Calculated properties

elementary step C$_{2}$H$_{4}$* → 2CH$_{2}$* on the Ir(111) surface; rev-vdW-DF2 (remark: this method missed its lab check); reaction barrier measured from the adsorbed reactant 1.45 eV; apparent activation barrier, referenced to the gas-phase reactant 0.07 eV
the reaction BHOC(CH3)(CHC(CH3)(O))* → acac* + BH* on Ni(111), acac: acetylacetonate; rev-vdW-DF2 (remark: this method missed its lab check); reaction barrier measured from the adsorbed reactant 1.23 eV
BH$_{2}$OC(CH$_{3}$)(CHC(CH$_{3}$)(O))* → BH$_{2}$* + acac* on Ru(10$\bar{1}$5), acac: acetylacetonate; RPBE//rev-vdW-DF2; reaction barrier measured from the adsorbed reactant 0.55 eV; apparent activation barrier, referenced to the gas-phase reactant -0.55 eV
Co(CH$_{2}$CHCH)_ads → Co_ads + CH$_{2}$CHCH_ads step on the Al/Co-terminated CoAl(110) surface; rev-vdW-DF2 (remark: this method missed its lab check; the program warned about an electronic state); reaction barrier measured from the adsorbed reactant 0.32 eV
SiH$_{2}$Br* → SiHBr* + H* on W(110); RPBE//rev-vdW-DF2; reaction barrier measured from the adsorbed reactant 0.03 eV
reaction Al(iPr-amd)Cl* → Al(iPr-amd)* + Cl* on Al-terminated θ-CuAl2(001), iPr-amd: N,N'-diisopropylacetamidinate; r²SCAN+rVV10//rev-vdW-DF2 (remark: the same calculation in rev-vdW-DF2 missed its lab check); reaction barrier measured from the adsorbed reactant 0.54 eV
step SiH$_{3}$N(C(CH$_{3}$)(NCH(CH$_{3}$)$_{2}$))(CH(CH$_{3}$)$_{2}$)(ad) → MeC(NiPr)2(ad) + SiH$_{3}$(ad) at the Ni-terminated (100) face of δ-phase Ni$_{2}$Si (axis convention b < a < c), iPr-amd: N,N'-diisopropylacetamidinate; r²SCAN+rVV10//rev-vdW-DF2 (remark: the same calculation in rev-vdW-DF2 missed its lab check; it probably has a faster way to split); reaction barrier measured from the adsorbed reactant 0.94 eV; apparent activation barrier, referenced to the gas-phase reactant -2.25 eV
the reaction TiNI* → TiI* + N* on N/Ti-terminated TiN(100); optB88-vdW//rev-vdW-DF2 (remark: the same calculation in rev-vdW-DF2 missed its lab check); reaction barrier measured from the adsorbed reactant 3.19 eV
N$_{2}$O* → NO* + N* on Co(0001); r²SCAN+rVV10//rev-vdW-DF2 (remark: the same calculation in rev-vdW-DF2 missed its lab check); reaction barrier measured from the adsorbed reactant 0.68 eV; apparent activation barrier, referenced to the gas-phase reactant -0.25 eV
elementary step C$_{2}$H$_{6}$* → 2CH$_{3}$* on the Mo(321) surface; RPBE//rev-vdW-DF2 (remark: the reactant is unbound in this method, so this means little); reaction barrier measured from the adsorbed reactant 1.78 eV
reaction Ta(Cp)* → Ta(cyclo[CCHCHCHCH])* + H* on Al-terminated Al3Ta(110); RPBE//rev-vdW-DF2; reaction barrier measured from the adsorbed reactant 1.95 eV
the reaction SiH3SiH2* → SiH3* + SiH2* on Mo/Si-terminated tetragonal MoSi2(110); optB88-vdW//rev-vdW-DF2 (remark: the same calculation in rev-vdW-DF2 missed its lab check; an adsorbate has partly split); reaction barrier measured from the adsorbed reactant 0.48 eV
CH$_{3}$CCH$_{2}$* → CH$_{2}$CCH$_{2}$* + H* on Cu(111); optB88-vdW//rev-vdW-DF2 (remark: the same calculation in rev-vdW-DF2 missed its lab check); reaction barrier measured from the adsorbed reactant 1.08 eV
reaction cyclo[CH2CH2CH2CH2CH2CH2]* → cyclo[CH2CH2CH2CH2CH2CH]* + H* on Al-terminated γ-TiAl(110); rev-vdW-DF2 (remark: this method missed its lab check); reaction barrier measured from the adsorbed reactant 1.48 eV; apparent activation barrier, referenced to the gas-phase reactant 1.09 eV
reaction Ni(tmeda)Cl2* → Ni(CH3N(CH2)CH2CH2N(CH3)CH3)Cl2* + H* on Al/Ni-terminated NiAl(110), tmeda: tetramethylethylenediamine; rev-vdW-DF2 (remark: this method missed its lab check; the barrier may be too low, as DFT didn't follow the whole path); reaction barrier measured from the adsorbed reactant 1.34 eV; apparent activation barrier, referenced to the gas-phase reactant -0.27 eV
reaction SiCl2OCH(CH2N(CH3)2)(CH3)* → dmap* + SiCl2* on Ni/Si-terminated NiSi(010) (axes b < a < c), dmap: 1-dimethylamino-2-propoxide; optB88-vdW//rev-vdW-DF2 (remark: the same calculation in rev-vdW-DF2 missed its lab check; the surface itself rearranges); reaction barrier measured from the adsorbed reactant 0.51 eV